First-principles data

Q: What does MACE-MPA-0 (machine-learned potential) give for B2 HfRu?
A: The G<sub>VRH</sub> is 88.25 GPa, the Young's modulus E in the Hill approximation is 230.2 GPa, the elastic constant C<sub>11</sub> is 344.6 GPa, the elastic constant C<sub>12</sub> is 121.7 GPa, the elastic constant C<sub>44</sub> is 75.45 GPa and the ν<sub>VRH</sub> is 0.304.